v2-sregTM predicts that WNi3 [P63/mmc] (+2.4% biaxial strain in the (11-20) plane) has a calculated energy band gap of 0.00 eV.

evGW@r2SCAN gives C6H4F8N2O6 [P-1] a calculated energy band gap of 10.39 eV.

r2SCAN-L gives C10H8Cl2CuI2N2 [P-1] a calculated energy band gap of 0.93 eV.

HSE06 hybrid DFT gives Ba2Mg6In [P-3m1] a calculated energy band gap of 0.00 eV.